Compound  Symmetry  System  Theory  (PF/τ)_max (300 K) [×10¹⁰ W/(m K² s)]  (PF/τ)_max (600 K) [×10¹⁰ W/(m K² s)]  (PF/τ)_max (900 K) [×10¹⁰ W/(m K² s)]
cubic Li₂AuTl  F-43m  conduction electrons  HSE06 + spin-orbit coupling  0.0059  0.022  0.055